formula & space group & theory & result \\
\hline
Rb2LiBaCl5 & Cmc21, no. 36 & r2SCAN+rVV10 & conduction-band effective mass along c 0.46 mₑ; effective electron mass in the a direction 0.52 mₑ; electron mass parallel to the b-axis 0.54 mₑ \\
orthorhombic HgO & - & r2SCAN+rVV10 & effective electron mass in the a direction 0.60 mₑ; conduction-band effective mass along c 1.7 mₑ; electron mass parallel to the b-axis 3.9 mₑ \\
Cs2PuO3 & Cmc21, no. 36 & r²SCAN & conduction-band effective mass along c 36 mₑ \\
ZnInF5 & C2/c, no. 15 & r²SCAN & conduction-band effective mass at 3° from the c axis 0.45 mₑ; effective mass of electrons in the plane perpendicular to that direction 0.47 mₑ \\
TiNF & P4/nmm & r²SCAN & ab-plane effective electron mass 0.26 mₑ \\
Rb2BaZn2O4 & C2/m, no. 12 & r²SCAN & electron effective mass along an axis tilted 19 degrees from [101] 0.31 mₑ; electron mass parallel to the b-axis 0.47 mₑ; electron effective mass along an axis tilted 2 degrees from [10−1] 0.49 mₑ \\
SrAu2F8 & I-4, no. 82 & r²SCAN & ab-plane effective electron mass 12 mₑ; conduction-band effective mass along c 35 mₑ \\
C10H12N2O5 & P21, no. 4 & r2SCAN+rVV10 & electron mass parallel to the b-axis 2.7 mₑ \\
LaBiO3 & R3c, no. 161 & r²SCAN & ab-plane effective electron mass 1.5 mₑ; conduction-band effective mass along c 0.92 mₑ \\
C5H6Cl2HgI2N2 & P-1, no. 2 & r2SCAN+rVV10 & electron effective mass along an axis tilted 3 degrees from [01−1] 0.76 mₑ; electron effective mass along an axis tilted 11 degrees from [111] 3.0 mₑ; conduction-band effective mass 17° off the bc-plane normal 7.0 mₑ \\
Li2Mn3I8 & R-3m, no. 166 & r2SCAN+U+rVV10 & ab-plane effective electron mass 1.3 mₑ \\
PrCo(CN)6 & P63/mmc, no. 194 & r²SCAN & ab-plane effective electron mass 1.7 mₑ; conduction-band effective mass along c 1.5 mₑ \\